First-principles data

Task: estimate the r²SCANh result for SrCa3La2Sb2O12 in P1.
Answer: static dielectric constant 16.8